Computed values

crystal & space group & functional & remark & E_form [eV per atom] \\
\hline
Mo3Ta & P2/m & MACE-MPA-0 (machine-learned potential) & - & -0.09 \\
TiNbHf2O8 & P-4m2 & PBE & - & -3.06 \\
SnPbSr2F8 & P4mm & PET-MAD-S 1.6+D3(BJ) (machine-learned potential) & - & -3.35 \\
SrFe2ZrO6 & P4/mmm & PBEsol & doubtful: it includes the strain energy of another functional's geometry & -2.09 \\